According to rev-vdW-DF2, adsorbed C₂H₅ on Ru(0001) (cyclopentadienyl precoverage 1.9 nm⁻²) (1.59 nm² cell) has a shortest bond from adsorbate C to surface Ru of 2.19 Å, a shortest bond from adsorbate H to surface Ru of 1.92 Å, a longest C-H bond length within the adsorbate of 1.17 Å and a C-C bond length within the adsorbate of 1.54 Å.
According to r2SCAN molecular dynamics, one impact of a neutral 50 eV Ar atom on α-quartz SiO2(0001) with 9.7 geminal silanols per nm², after 6.3 exchanges per nm² of OH for Cl (incident along the normal, on a line that passes 1.52 Å from Cl 0.7 Å above the top and 1.33 Å from O 2.2 Å below the top, slab at 0 K, depths below the host's highest atom, negative above it) (remark: one trajectory, not a mean) has a depth of the projectile (at 441.3 fs) of 6.01 Å.
According to RPBE at r2SCAN's lattice, a complex of an O-site vacancy and a H interstitial defect (V_O–Hᵢ) in HfO₂ (space group Pca2₁, #29) (charge -3, at a 3-fold site of O, C1 symmetry, local vibrational mode: the highest of 3) (remark: the structure may be metastable in r2SCAN) has a harmonic wavenumber of 1858 cm-1.
At the DFT-r2SCAN level, a complex of substitutional As and substitutional Se (AsSi–SeSi) in Si (in its lowest form at each charge) shows a relaxation volume (charge 0) of 7.8 Å³, a slope of the formation energy with tensile biaxial strain in the (001) plane (charge 0) of -60 meV/%, a slope of the formation energy with tensile strain under uniaxial stress along [110] (charge 0, minimum over orientations) of -62 meV/% and a slope of the formation energy with tensile strain under uniaxial stress along [110] (charge 0, maximum over orientations) of 6 meV/%.